Crystal	Space group	Theory	Remark	ΔH_mix relative to Cs3Ag3P2 (R-3m) and Cs3Ag3As2 (R-3m) [meV per atom]
Cs3Ag3AsP	R3m	PBEsol+D3(BJ)	doubtful: it includes the strain energy of another functional's geometry	1.849